Formula	Case	Method	Remark	Shortest hydrogen bond (O-H···O, from the surface's H to the acceptor) [Å]	Largest change in Ti-O bond length on adsorption [Å]	Largest change in C-O bond length on adsorption [Å]
Ti(OiPr)4 adsorbed on 4H-SiC(0001), with one OH on each top Si atom	not dissociated, surface concentration 0.56E14 cm-2	r²SCAN+rVV10	an idealized termination	1.82	-0.033	0.013